Computed values

the perovskite polymorph of LaLuO₃ (Pnma phase, (110) film biaxially strained by -2%) was studied in r2SCAN+rVV10 (remark: not checked against measurements), where its Lu effective coordination number equals 6, its greatest distance of any Lu atom from its ideal site equals 0.00 Å and its greatest distance of any O atom from its ideal site equals 0.74 Å.